Computed values

V3B2 (space group P4/mbm, no. 127) / r²SCAN / room-temperature resistivity 9.7 μΩ-cm [experiment: resistivity 19 μΩ cm]
Ru5Al (space group P-6m2, no. 187) / r²SCAN / room-temperature resistivity 13.2 μΩ-cm
Sc3VRu4 (space group P4/mmm, no. 123) / PBEsol / room-temperature resistivity 7.8 μΩ-cm
ordered ScTe0.5S0.5 (space group P63/mmc, no. 194), -2.4% (0001) biaxial strain / PBEsol / room-temperature resistivity 20.1 μΩ-cm